1. SbAs7 (Pm): PBE+D3(BJ) lattice constant a 6.676 Å, lattice constant b 3.852 Å, lattice constant c 7.198 Å, density 6.099 g/cm³, mean distance to the nearest neighbour 2.562 Å, β of the conventional cell 108.1 °
2. ordered Hf₀.₂₅Ti₀.₇₅Si (Pm), biaxial ε_∥ = +0.75%, (001) plane: GGA-PBE longest distance from Ti to its first shell of neighbours 2.839 Å, strain normal to the (001) plane -0.635 %
3. MoHfN₂ (P-3m1): LDA mean Fermi velocity 3.928 10⁵ m/s
4. ZrHfCN (R3m), (0001) in-plane biaxial strain of +3%, no out-of-plane cell relaxation: GGA-PBEsol density of states within about 0.2 eV of the Fermi level 0.252 states/eV per atom, mean Fermi velocity 8.182 10⁵ m/s, energy relative to the unstrained cell 40.05 meV/atom, mean in-plane stress, positive in tension 16.80 GPa